## La3NbO7 (Cmcm), (101) slab
r2SCAN meta-GGA results
surface energy: 0.88 J m-2

## AuGa (Pnma)
r2SCAN meta-GGA results
enthalpy of formation: -0.22 eV per atom

## Hf3Pt3CuInSn2 (Imm2)
r2SCAN meta-GGA results
V/N: 19.6 Å³ per atom

## Y7Cu16Sc8GaTe32 (Cm)
r2SCAN meta-GGA results
modulus of elasticity in shear: 23 GPa
Young's modulus of elasticity: 60 GPa